Computed values

formula  space group  system  method  remark  shortest fluorine-vanadium distance [Å]  distance from F to the nearest ideal V lattice site [Å]  jump length λ of the fluorine atom [Å]
vanadium metal  Im$\bar{3}$m, #229  interstitial F diffusion, at the highest saddle for diffusion in three dimensions, F next to 4 V  DFT (r2SCAN)  run without spin, though r2SCAN would give the crystal moments  1.97  1.67  1.49